Computed values

Compound  Case  Theory  Remark  Thermochemical threshold energy at 0 K [eV]
the gas-phase dissociative ionization e⁻ + Cr(C2H4)(CO)5 → Cr(C2H4)(CO)4 + CO⁺ + 2 e⁻  -  ωB97M-V//ωB97X-D3(BJ)  not checked against measurements  15.54
gas-phase dissociative ionization e⁻ + TaCl3(OiPr)2 → TaCl2(OiPr)2⁺ + Cl + 2 e⁻  -  ωB97M-V//ωB97X-D3(BJ)  not checked against measurements  9.71
dissociative electron attachment to gas-phase TiF$_{4}$(C$_{2}$H$_{4}$) yielding TiF$_{3}$(C$_{2}$H$_{4}$)⁻ + F  -  CCSD(T)//ωB97X-D3(BJ)  not checked against measurements; some of this molecule's thresholds have a large triples correction  3.26
the gas-phase dissociative ionization e⁻ + Mg(NMe2)(OH) → Mg(OH) + NMe2⁺ (rearranged) + 2 e⁻  -  PBE0-D3(BJ)//ωB97X-D3(BJ)  not checked against measurements  8.52
gas-phase dissociative electron attachment e⁻ + IrCp(vtms)(CO) → Ir(vtms)(CO)⁻ + Cp  vtms: vinyltrimethylsilane  r2SCAN-D4//ωB97X-D3(BJ)  not checked against measurements  1.96
the gas-phase dissociative ionization e⁻ + Y(EtCp) → Y + EtCp⁺ + 2 e⁻  -  CCSD(T)//ωB97X-D3(BJ)  not checked against measurements; a ground state's spin is unsure; an atom's spin-orbit lowering may be too small  12.24
gas-phase dissociative ionization e⁻ + Cu(nacnac)(SMe2) → Cu(nacnac) + Me2S⁺ + 2 e⁻  nacnac: N,N'-dimethyl-2,4-pentanediiminato  r2SCAN-D4//ωB97X-D3(BJ)  not checked against measurements  9.54
the gas-phase dissociative ionization e⁻ + MgCp2(OH2) → MgCp(OH2) + Cp⁺ + 2 e⁻  -  B2GP-PLYP-D3(BJ)//ωB97X-D3(BJ)  not checked against measurements  11.61
gas-phase dissociative ionization e⁻ + CrCp(CO)(NO) → CrCp(CO)⁺ + NO + 2 e⁻  -  PBE0-D3(BJ)//ωB97X-D3(BJ)  not checked against measurements  8.81
gas-phase dissociative ionization e⁻ + GeMe3(NMe2) → GeMe3⁺ + NMe2 + 2 e⁻  -  CCSD(T)//ωB97X-D3(BJ)  not checked against measurements  9.69
gas-phase dissociative ionization e⁻ + Hf(NMe2)(OH)3 → Hf(OH)3 + NMe2⁺ (rearranged) + 2 e⁻  -  PBE0-D3(BJ)//ωB97X-D3(BJ)  not checked against measurements  9.70
gas-phase dissociative ionization e⁻ + HfCp(OH)2 → HfCp(OH) + OH⁺ + 2 e⁻  -  CCSD(T)//ωB97X-D3(BJ)  not checked against measurements  18.45
the gas-phase dissociative ionization e⁻ + PMe2(tBu) → PMe2⁺ + tBu + 2 e⁻  -  ωB97M-V//ωB97X-D3(BJ)  not checked against measurements  10.58
the gas-phase ion-pair formation e⁻ + CrO2(OH)(OtBu) → CrO2(OH)⁻ + OtBu⁺ (rearranged) + e⁻  -  B2GP-PLYP-D3(BJ)//ωB97X-D3(BJ)  not checked against measurements; the double hybrid and the other functionals disagree  8.07
gas-phase dissociative electron attachment e⁻ + Nb(NMe2)2 → Nb(NMe2)⁻ + NMe2  -  CCSD(T)//ωB97X-D3(BJ)  not checked against measurements  3.05
gas-phase dissociative electron attachment e⁻ + In(NH2)(NHtBu)2 → In(NH2)(NHtBu)⁻ + NHtBu  -  B2GP-PLYP-D3(BJ)//ωB97X-D3(BJ)  not checked against measurements  0.94
gas-phase ion-pair formation e⁻ + PdMe2(PMe3) → PdMe2⁻ + PMe3⁺ + e⁻  -  ωB97M-V//ωB97X-D3(BJ)  not checked against measurements  8.19
gas-phase dissociative electron attachment e⁻ + CoEt(CO)4 → CoEt(CO)3⁻ (rearranged) + CO  -  B2GP-PLYP-D3(BJ)//ωB97X-D3(BJ)  not checked against measurements; the double hybrid and the other functionals disagree; spin-contaminated  1.54
gas-phase dissociative electron attachment e⁻ + Mo(CO)5(py) → Mo(CO)4(py)⁻ + CO  py: pyridine  ωB97M-V//ωB97X-D3(BJ)  not checked against measurements  0.50
the gas-phase dissociative electron attachment e⁻ + Mo(vtms)(CO)5 → Mo(vtms)(CO)4⁻ + CO  vtms: vinyltrimethylsilane  B2GP-PLYP-D3(BJ)//ωB97X-D3(BJ)  not checked against measurements  -0.28
gas-phase ion-pair formation e⁻ + BMe2(tBu) → BMe2⁺ + tBu⁻ + e⁻  -  CCSD(T)//ωB97X-D3(BJ)  not checked against measurements  10.12
gas-phase ion-pair formation e⁻ + CrO2(OH)(OiPr) → CrO2(OiPr)⁺ (rearranged) + OH⁻ + e⁻  -  PBE0-D3(BJ)//ωB97X-D3(BJ)  not checked against measurements  10.01
the gas-phase dissociative electron attachment e⁻ + Ru(acac)2(cod) → Ru(acac)(cod) + acac⁻  acac: acetylacetonato, cod: 1,5-cyclooctadiene  PBE0-D3(BJ)//ωB97X-D3(BJ)  not checked against measurements  0.06
the gas-phase dissociative electron attachment e⁻ + MoF5(NiPr2) → MoF5⁻ + NiPr2  -  ωB97M-V//ωB97X-D3(BJ)  not checked against measurements  -1.55
gas-phase dissociative ionization e⁻ + Ta(CH2SiMe3)Cl4 → TaCl4 + CH2SiMe3⁺ (rearranged) + 2 e⁻  -  ωB97M-V//ωB97X-D3(BJ)  not checked against measurements  8.89
the gas-phase ion-pair formation e⁻ + GeCl2(NMe3) → GeCl2⁻ + NMe3⁺ + e⁻  -  CCSD(T)//ωB97X-D3(BJ)  not checked against measurements  7.61
gas-phase ion-pair formation e⁻ + W(CO)4(PMe3) → W(CO)4⁻ + PMe3⁺ + e⁻  -  PBE0-D3(BJ)//ωB97X-D3(BJ)  not checked against measurements  7.84
the gas-phase dissociative ionization e⁻ + S(NEtMe)2 → S(NEtMe)⁺ + NEtMe + 2 e⁻  -  B2GP-PLYP-D3(BJ)//ωB97X-D3(BJ)  not checked against measurements  9.50
TaF$_{5}$⁻ + PH$_{3}$⁺ ion-pair channel of gas-phase TaF$_{5}$(PH$_{3}$) under electron impact  -  CCSD(T)//ωB97X-D3(BJ)  not checked against measurements  9.24
gas-phase dissociative electron attachment e⁻ + SiMe3(nBu) → SiMe3⁻ + nBu  -  CCSD(T)//ωB97X-D3(BJ)  not checked against measurements  2.92
the gas-phase dissociative electron attachment e⁻ + Pt(OH)(acac) → Pt(OH)⁻ + acac  acac: acetylacetonato  ωB97M-V//ωB97X-D3(BJ)  not checked against measurements  1.72
gas-phase dissociative electron attachment e⁻ + TaO(OH)(OtBu)2 → TaO(OtBu)2 + OH⁻  -  ωB97M-V//ωB97X-D3(BJ)  not checked against measurements  3.80